Formula  Space group  System  Method  Result  experiment
Hf2Zr4AgHg  Pmmm  (102) surface  r2SCAN+rVV10  surface energy σ 2.11 J m-2  -
orthorhombic Ba₃Ni₂PtO₉  Pnma, no. 62  -  r2SCAN+U  magnetization M 0.00 μB/atom  -
LaSc3Se6  P21/m  (30-1) surface  r2SCAN  surface energy σ 0.47 J m-2  -
tetragonal Zn₅Al₁₈O₃₂  P4̄2m, no. 111  -  HSE06  cell volume per atom 9.5 Å³ per atom  -
Sb2Se3  P21/m  -  r2SCAN+rVV10  heat of formation -0.27 eV/atom  Sb2Se3 (orthorhombic, Pnma): formation enthalpy = -127.6 kJ/mol (298 K)
orthorhombic CdBeS₂  Pna2₁, no. 33  -  HSE06  magnetization M 0.00 μB/atom  -
triclinic Mg₄ZrN₄  P1̄, no. 2  -  HSE06 with spin-orbit coupling where it matters, averaged at 300 K, over all directions  average hole effective mass (HSE06) 2.59 m_e  -
orthorhombic SeO₂ (selenium(IV) oxide)  Pmc2₁, no. 26  -  r2SCAN  ρ_calc 4.16 g cm⁻³; energy relative to competing phases 8 meV per atom; cohesive energy 3.43 eV/atom  SeO2 (selenolite, P42/mbc): density = 4.162 g/cm³